First-principles data

Calculations on intermetallic RuCuGa₂ (110) (space group P4/mmm) (d_slab = 8.8 Å) with TM (remark: doubtful: it includes the strain energy of another functional's geometry) yield a surface energy per unit area of 1.61 J m⁻².
With HSEsol+SOC, we obtain for intermetallic TiIn₂ (010) (space group Cmmm) (d_slab = 13.1 Å) (remark: doubtful: it includes the strain energy of another functional's geometry) a surface energy per unit area of 1.22 J m⁻².
Calculations on the (001) surface of BaNiSb (space group P213) (6.8 Å film) with MACE-MPA-0 (machine-learned potential) yield a surface energy per unit area of 0.58 J m⁻².
With DFT (r2SCAN), we obtain for the (11-20) surface plane of potassium iridium sulfide KIrS₂ (space group R3m) (d_slab = 12.9 Å) a surface energy per unit area of 0.93 J m⁻².
Calculations on the (11-20) surface plane of sodium lutetium selenide NaLuSe₂ (space group R-3m) (d_slab = 10.0 Å) with DFT-PBEsol yield a surface energy per unit area of 0.81 J m⁻².
Calculations on CeSF (001) (space group P4/nmm) (d_slab = 13.8 Å) with MACE-MPA-0 (machine-learned potential) yield a surface energy per unit area of 0.31 J m⁻².
Calculations on the (110) surface of TiMoGe4 (space group F222) (6.4 Å film) with PET-MAD-S 1.6 (machine-learned potential) yield a surface energy per unit area of 1.40 J m⁻².
With r2SCAN+rVV10, we obtain for the (11-20) surface plane of calcium nickel silicide CaNiSi₂ (space group P6₃/mmc) (d_slab = 7.7 Å) a surface energy per unit area of 1.33 J m⁻².